Calculated properties

Q: What does LDA give for a sheet of ScTeI (space group P3m1) (2 layers) (remark: doubtful)?
A: The ionization potential is 4.8 eV.

Task: estimate the r2SCAN+D3(BJ) result for a freestanding sheet of ordered Sn$_{0.5}$Ge$_{0.5}$Se$_2$ (space group P2/m) (1-layer).
Answer: ionization potential 6.1 eV

Q: What does r2SCAN give for the (010) ordered Hg$_{0.6}$Zn$_{0.4}$Se$_{0.2}$Te$_{0.8}$ surface (space group Imm2) (8.9 Å thick)?
A: The ionization potential is 5.2 eV.

Q: What does r2SCAN give for the (010) Cs$_2$PdTe$_2$ surface (space group Immm) (16.4 Å thick)?
A: The ionization potential is 4.0 eV.

Q: What does r2SCAN+rVV10 give for a freestanding sheet of Zr$_3$S$_2$Se$_4$?
A: The ionization potential is 6.1 eV.

Q: What does HSE06+D3 give for a sheet of HfSeH2 (space group R-3m) (1 layer)?
A: The ionization potential is 6.0 eV.

Q: What does r2SCAN give for the (11-20) surface of Mg2Pb3S3Se2 (space group R3m) (8.1 Å film) (remark: doubtful: the cells may differ in a second way, such as a distortion that only some of them made, so their differences needn't come from the stated change)?
A: The ionization potential is 5.3 eV.

Task: estimate the rVV10 result for a sheet of Tl2ZrBr6 (space group R-3) (3 layers).
Answer: ionization potential 6.7 eV

Task: estimate the BEEF-vdW result for the (100) CdHgZnS$_3$ surface (space group P2$_1$) (18.1 Å thick).
Answer: ionization potential 6.1 eV

Task: estimate the HSE06 result for a freestanding sheet of GeTe (space group P3m1) (3L) (remark: doubtful).
Answer: ionization potential 5.0 eV

Task: estimate the r2SCAN+SOC result for the (001) Ag$_4$SiO$_4$ surface (space group P4$_2$/n) (9.3 Å thick).
Answer: ionization potential 6.3 eV

Q: What does mBEEF give for the (11-20) surface of Li4SrAs2 (space group R-3m) (6.6 Å film)?
A: The ionization potential is 4.1 eV.

Task: estimate the r2SCAN result for the (100) Fr$_2$AgAuCl$_6$ surface (space group I4/mmm) (14.5 Å thick).
Answer: ionization potential 6.4 eV

Task: estimate the TASK result for the (100) ordered Ga$_{0.2}$Al$_{0.8}$N surface (space group I$\bar{4}$) (3.5 Å thick).
Answer: ionization potential 5.4 eV

Q: What does r2SCAN+D3(BJ) give for a freestanding sheet of Lu$_2$PbCl$_2$ (space group R$\bar{3}$m) (2L)?
A: The ionization potential is 3.4 eV.

Q: What does PBEsol give for the (001) SrGeSe$_3$ surface (space group C2/m) (4.7 Å thick)?
A: The ionization potential is 5.5 eV.

Q: What does HSE06 give for the (001) CeTeCl surface (space group P4/nmm) (8.1 Å thick)?
A: The ionization potential is 6.3 eV.

Q: What does r2SCAN give for the (010) Pb$_3$S$_2$Se surface (space group P2$_1$/m) (8.4 Å thick)?
A: The ionization potential is 4.8 eV.

Task: estimate the vdW-DF3-opt2 result for the (010) surface of Ga3Al2N2Sb3 (space group Cm) (3.8 Å film).
Answer: ionization potential 5.3 eV

Q: What does r2SCAN give for the (0001) surface of CdO (space group P63/mmc) (4.7 Å film)?
A: The ionization potential is 5.5 eV.

Task: estimate the HISS result for the (010) ordered Cd$_{0.2}$Zn$_{0.8}$S surface (space group Imm2) (9.6 Å thick).
Answer: ionization potential 7.0 eV

Q: What does r2SCAN give for the (10$\bar{1}$1) ilmenite-type ZnSnO$_3$ surface (4.4 Å thick)?
A: The ionization potential is 7.0 eV.

Q: What does HISS give for the (11$\bar{2}$0) ordered MgSe$_{0.5}$Te$_{0.5}$ surface (space group P3m1) (8.8 Å thick)?
A: The ionization potential is 6.8 eV.

Q: What does r2SCAN give for the (001) CsZnBr$_3$ surface (space group C2/m) (5.8 Å thick)?
A: The ionization potential is 6.7 eV.